| crystal | system | functional | remark | result |
|---|---|---|---|---|
| a free-standing (001) film of 6 cation layers cut from polar orthorhombic (Pca21) ZrO2 | polar axis c, 1×2 cell, with 2 × (OH⁻ added on the positive face and H⁺ added on the negative face), doped with 1 Mg for Zr and 1 O vacancy per 53 Å² cell, dopants in the middle layers | one-shot HSE06 on r²SCAN+rVV10 orbitals and geometries | not checked against measurements; the doped film is only metastable; includes a rearrangement of a face | ΔE$_{sol}$ for host + rock-salt MgO → Mg-doped host + monoclinic ZrO$_{2}$ 0.451 eV per Mg |
| a free-standing (101) film of 6 cation layers cut from anatase (I41/amd) TiO2 | 2×1 cell, bare, doped with 1 Mg for Ti and 1 O vacancy per 39 Å² cell, dopants in the outermost cation layer | r²SCAN+rVV10 | not checked against measurements | solution energy (taking up rock-salt MgO and giving off rutile TiO2) 0.735 eV per Mg; doping-induced change in the vacuum level difference (dopant-side surface minus opposite surface) -0.51 eV |
| freestanding Hf$_{0.5}$Zr$_{0.5}$O$_{2}$ membrane with (101) faces and 6 cation layers, derived from the tetragonal P42/nmc polymorph | 3.6 × 3.6 × 5.2 Å indexing cell, Hf,Zr alternating planes, bare, 1 Mg_Hf with 1 V_O per 45 Å² cell, dopants in the sub-surface cation layer | r²SCAN on r²SCAN+rVV10 geometries | not checked against measurements; the doped film is only metastable | ΔE$_{sol}$ for host + rock-salt MgO → Mg-doped host + monoclinic HfO$_{2}$ 0.010 eV per Mg; doping-induced change in the vacuum level difference (dopant-side surface minus opposite surface) -0.99 eV |